| compound | symmetry | case | method | remark | defect formation energy [eV] |
|---|---|---|---|---|---|
| CoAg2CuSn4 | P2/m, #10 | neutral cobalt on the silver site (CoAg) (next to 2 Co and 6 Sn), 32-atom simulation cell, with respect to the elemental phases | PBEsol | - | -0.01 |
| CsRb3Cd2Sn2 | Pm, #6 | neutral rubidium monovacancy (VRb) (site 1 of 3), 32-atom simulation cell, with respect to the elemental phases | MACE-MPA-0 (machine-learned potential) | - | 0.62 |
| ZrNb2MoN4 | P3m1, #156 | neutral native nitrogen interstitial (N_i), 32-atom simulation cell, with respect to the elemental phases | AM05 | doubtful: it includes the strain energy of another functional's geometry | 2.76 |
| Zr4C2SbS | P-6m2, #187 | neutral sulfur monovacancy (VS), 32-atom simulation cell, with respect to the elemental phases | HSE06 | doubtful: it includes the strain energy of another functional's geometry | 4.44 |